WC predicts that ScPdGa (P-62m) has a calculated band gap of 0.0 eV.